DFT (r2SCAN) gives Sc diffusion along the Rh(111)/O-terminated α-quartz SiO₂(0001) coincidence interface (matched at 13:4 surface cells, rotated by 13.9°, SiO2 strained by -1.5% and -1.5%) (remark: this method missed its lab check; an idealized interface; metastable, as the host can rebuild around the defect) a relative stability of substitutional Sc (energy above the lowest-energy Sc state there) of 0.09 eV, a relative energy of the substitutional Sc–vacancy pair on Rh sites, referenced to the most stable Sc state there of 0.50 eV and a ΔE of the Sc interstitial or interstitialcy vs. the most stable Sc configuration there of 0.00 eV.